Calculated properties

crystal; functional; shortest bond from adsorbate Ni to surface Al [Å]; shortest bond from adsorbate Ni to surface Ni [Å]; shortest bond from adsorbate C to surface Al [Å]; longest Ni-C bond length within the adsorbate [Å]; longest C-C bond length within the adsorbate [Å]
Ni(CH2CHCH2)2 adsorbed on Al-terminated NiAl(100); rev-vdW-DF2; 2.35; 2.71; 2.03; 2.20; 1.55